Simulation summary

crystal & space group & system & functional & remark & result & experimental value \\
\hline
Ni2Co2Ti3Si5 & Pmm2, no. 25 & ε_biax = +3% in the (001) plane, all other strains zero & GGA-PBEsol & - & electronic density of states near the Fermi level (within about 0.4 eV) 0.453 states/eV per atom & - \\
B13Si2 & R-3m & - & PET-OMAD-S (machine-learned potential) & - & lowest optical phonon frequency at Γ (imaginary shown as negative) -217.0 1/cm & - \\
AgF (argentous fluoride) & Fm-3m, no. 225 & with the lattice vectors of NaF & r²SCAN & - & mean Fermi velocity ⟨v_F⟩ 2.277 10⁵ m/s & - \\
SnPbS2 & R-3m, no. 166 & - & PET-OMat-S (machine-learned potential) & - & shear modulus (VRH average) 26.52 GPa; VRH-averaged elastic modulus E 68.42 GPa; elastic stiffness constant C11 87.76 GPa; elastic stiffness constant C12 30.31 GPa; elastic stiffness constant C13 44.27 GPa; elastic stiffness constant C33 74.80 GPa & - \\
Ta3HfSi4 & Pmma, no. 51 & - & GGA-PBE & doubtful: it includes the strain energy of another functional's geometry & E_f -0.27 eV/atom & - \\
NiGe (nickel monogermanide) & Pnma, no. 62 & with the lattice vectors of PdGe & r²SCAN & - & nearest-neighbor distance averaged over all atoms 2.435 angstrom; average distance from the Ni site to its 10 nearest neighbors 2.749 angstrom & - \\
VNb4Ta3N8 & Cm, no. 8 & +1.2% biaxial strain parallel to (001) & r²SCAN & - & unit-cell edge length a 16.42 angstrom; lattice parameter b 2.964 angstrom; lattice constant c 7.599 angstrom; mass density 10.38 g/cm^3; nearest-neighbor distance averaged over all atoms 2.194 angstrom; d_min(Ta–first shell) 2.187 angstrom & - \\
TiHfPbSrO6 & Pmm2, no. 25 & - & GGA-PBE & - & orientationally averaged effective hole mass (harmonic average) 0.540 mₑ & - \\
SrSnO3 (strontium tin oxide) & Pm-3m, no. 221 & with the lattice vectors of SrTiO3 & GW (G₀W₀@LDA) & - & computed VBM–CBM gap 5.13 eV & unstrained SrSnO3 (orthorhombic perovskite, Pnma): band gap 4.27 eV (indirect) \\
TaScMg2O6 & P4/mmm, no. 123 & - & SevenNet-l3i5 (machine-learned potential) & - & mean atomic volume 12.8 Å3/atom & - \\
Pt2NiCu9 & P4/mmm & -1% biaxial strain in the (110) plane & SevenNet-0 (machine-learned potential) & - & elastic strain energy 1.850 meV per atom; average in-plane stress (σ_xx + σ_yy)/2 (tensile > 0) -2.390 GPa & - \\
GeBi3SbTe7 & P3m1, no. 156 & pressurized to 1 GPa & GGA-PBE & doubtful: the gap is so narrow that the bands may be inverted & orientationally averaged effective hole mass (harmonic average) 0.052 mₑ & - \\